{"compound": "Na2Sr3YCuZn4Si5", "space_group": "R3m, #160", "method": "r2SCAN+rVV10", "theoretical band gap [eV]": 0.00}
{"compound": "Al3VO6", "space_group": "C2, #5", "method": "r2SCAN+U", "theoretical band gap [eV]": 1.73}
{"compound": "Hf6N2Po", "space_group": "C222_1, #20", "method": "r²SCAN", "theoretical band gap [eV]": 0.00}
{"compound": "Bi2O(SeO3)(SeO4)", "space_group": "P-1, #2", "method": "HSE06+D3", "theoretical band gap [eV]": 4.44}
{"compound": "PbPd7BrF15", "space_group": "R3, #146", "method": "r2SCAN0", "theoretical band gap [eV]": 3.80}
{"compound": "CuZn2GaTe4", "space_group": "I-42m", "method": "r2SCAN+rVV10", "theoretical band gap [eV]": 1.16}
{"compound": "rock-salt MgSe", "measured": "MgSe (zinc blende, F-43m): band gap 4.05 eV (300 K)", "method": "r2SCAN+rVV10", "theoretical band gap [eV]": 2.47}
{"compound": "CdP2H", "space_group": "P2/c, #13", "method": "DD-r2SCANH with spin-orbit coupling", "theoretical band gap [eV]": 2.38}